First-principles data

1. double perovskite Rb2NaInF6: r2SCAN+rVV10 calculated widest gap near the Fermi level 6.483 eV, calculated gap between filled and empty levels 6.483 eV
2. intermetallic SrPdNiGa5 (Imm2, orthorhombic), (010) facet, thickness t = 7.1 Å: DFT-PBEsol calculated band gap 0.00 eV
3. rubidium chloride (RbCl2) (I4/mmm, tetragonal), selenium on the chlorine site (Se_Cl) (6-fold site), 1 out of 20: r2SCAN+rVV10 (remark: doubtful: the cell's symmetry or starting geometry may have kept it from a lower structure) substitution energy 2.48 eV
4. InAl2BN4 (P-42m), neutral Li interstitial, 64-atom cell, from the pure elements: r2SCAN+D4 formation energy 1.24 eV